Computed values

compound & space group & system & theory & remark & result \\
\hline
(11-20) Mg3Ga surface & P-6m2, No. 187 & 6.4 Å film & r²SCAN & - & mean density of states in a window of roughly ±0.2 eV centred on EF 0.372 states/eV per atom \\
Ta4RhCo & P4/mcc & (101) surface, 3.9 Å film & HSE06 & - & mean density of states in a window of roughly ±0.2 eV centred on EF 0.564 states/eV per atom \\
SrAu2Ag2 & I4/mmm & (100) surface, 8.3 Å film & rev-vdW-DF2 & doubtful & mean density of states in a window of roughly ±0.2 eV centred on EF 0.453 states/eV per atom \\
TaNbW6 & Imm2 & - & r²SCAN & - & mean density of states in a window of roughly ±0.2 eV centred on EF 0.339 states/eV per atom \\
Ca3CuN2O & P4/mmm, No. 123 & - & r²SCAN & - & mean density of states in a window of roughly ±0.2 eV centred on EF 0.541 states/eV per atom \\
CaIrNiP2 & I-4m2, No. 119 & - & LDA & - & mean density of states in a window of roughly ±0.2 eV centred on EF 0.636 states/eV per atom \\
cobalt monoselenide (CoSe) & R-3m, No. 166 & - & r²SCAN & - & mean density of states in a window of roughly ±0.2 eV centred on EF 0.905 states/eV per atom; average Fermi velocity 3.215 10⁵ m/s \\
La4Sn2O & I4/mmm, No. 139 & - & r2SCAN+D3(BJ)-ATM & - & mean density of states in a window of roughly ±0.2 eV centred on EF 1.136 states/eV per atom \\
Sr4IrAu & P4/mmm & (101) surface, 8.5 Å film & GGA-PBEsol & - & mean density of states in a window of roughly ±0.2 eV centred on EF 0.440 states/eV per atom \\
(100) NpAsS surface & P4/nmm, No. 129 & 5.7 Å film & GGA-PBEsol & - & mean density of states in a window of roughly ±0.2 eV centred on EF 2.135 states/eV per atom; spin polarisation near the Fermi level 95.67 %; maximum spin magnetic moment on a single atom 3.213 Bohr magnetons \\
(100) SrAuCuGe2 surface & I-4m2, No. 119 & 10.9 Å film & GGA-PBEsol & doubtful & mean density of states in a window of roughly ±0.2 eV centred on EF 0.498 states/eV per atom \\
LaBi3 & - & (100) thin film, about 9 Å thick ({110} on the underlying tetragonal axes), with Mg for the outermost Bi & HSE06 & - & mean density of states in a window of roughly ±0.2 eV centred on EF 0.471 states/eV per atom \\
(110) NbIr4Al5 surface & P4/mmm, No. 123 & 8.4 Å film & MS-B86bl & - & mean density of states in a window of roughly ±0.2 eV centred on EF 0.430 states/eV per atom \\
NbPdSi & Pnma & (010) surface, 7.5 Å film & optB88-vdW & - & mean density of states in a window of roughly ±0.2 eV centred on EF 0.763 states/eV per atom \\
(100) MgPtPd4 surface & Cmmm, No. 65 & 7.8 Å film & mBEEF & - & mean density of states in a window of roughly ±0.2 eV centred on EF 1.067 states/eV per atom \\
(10-10) RhNi2Te6 surface & P-31m, No. 162 & 5.8 Å film & r²SCAN & - & mean density of states in a window of roughly ±0.2 eV centred on EF 0.929 states/eV per atom \\
(001) NbAu2 surface & Cmcm, No. 63 & 9.6 Å film & GGA-PBEsol & doubtful: the cells may differ in a second way, such as a distortion that only some of them made, so their differences needn't come from the stated change & mean density of states in a window of roughly ±0.2 eV centred on EF 0.528 states/eV per atom \\
Sc3Pt3CuGe2 & P-62m, No. 189 & - & r²SCAN & - & mean density of states in a window of roughly ±0.2 eV centred on EF 0.472 states/eV per atom \\
(100) CaAg2GeSi surface & I4mm, No. 107 & 6.4 Å film & HSE06 & - & mean density of states in a window of roughly ±0.2 eV centred on EF 0.260 states/eV per atom \\
LaYCo2 & Amm2 & (010) surface, 6.0 Å film & r²SCAN & - & mean density of states in a window of roughly ±0.2 eV centred on EF 1.049 states/eV per atom \\
Ti2TaGe2 & P4/mbm & (100) surface, 10.2 Å film & r²SCAN & - & mean density of states in a window of roughly ±0.2 eV centred on EF 0.777 states/eV per atom \\
(10-11) 2H-elemental silver surface & - & 4.4 Å film & HSE06 & - & mean density of states in a window of roughly ±0.2 eV centred on EF 0.279 states/eV per atom \\
(001) Pt2Ag5 surface & C2/m, No. 12 & 12.4 Å film & r²SCAN & - & mean density of states in a window of roughly ±0.2 eV centred on EF 0.340 states/eV per atom \\
Ru3Ir2NiAl2 & P4/mmm & (110) surface, 9.6 Å film & optB88-vdW & - & mean density of states in a window of roughly ±0.2 eV centred on EF 0.925 states/eV per atom \\
(100) LaYBC2 surface & I4mm, No. 107 & 7.5 Å film & BEEF-vdW & - & mean density of states in a window of roughly ±0.2 eV centred on EF 0.496 states/eV per atom \\
tungsten diarsenide (WAs2) & C2/m, No. 12 & - & LDA & - & mean density of states in a window of roughly ±0.2 eV centred on EF 0.398 states/eV per atom \\
(100) Sr2Pt2Sn surface & C2/c, No. 15 & 9.8 Å film & mBEEF & doubtful & mean density of states in a window of roughly ±0.2 eV centred on EF 0.352 states/eV per atom \\
Co2Zn2Ga & P4/mbm & - & HISS & - & mean density of states in a window of roughly ±0.2 eV centred on EF 0.213 states/eV per atom \\
U2Ir2Sn & P4/mbm & (100) surface, 7.6 Å film & LDA & - & mean density of states in a window of roughly ±0.2 eV centred on EF 2.462 states/eV per atom; spin polarisation near the Fermi level 62.50 %; maximum spin magnetic moment on a single atom 1.714 Bohr magnetons \\
(11-20) TaWCN surface & P-6m2, No. 187 & 7.3 Å film & MGGAC & - & mean density of states in a window of roughly ±0.2 eV centred on EF 0.505 states/eV per atom \\
SrRuPF & P4/nmm & - & r²SCAN & - & mean density of states in a window of roughly ±0.2 eV centred on EF 0.258 states/eV per atom \\
(110) CdSnBi2 surface & I-42d, No. 122 & 7.1 Å film & GGA-PBEsol & - & mean density of states in a window of roughly ±0.2 eV centred on EF 0.175 states/eV per atom \\